Calculated properties

a-Ga15S85 (at.%) was studied in r2SCAN+D3 (remark: a learned potential made the glass), where its energy of formation equals -0.150 eV/atom.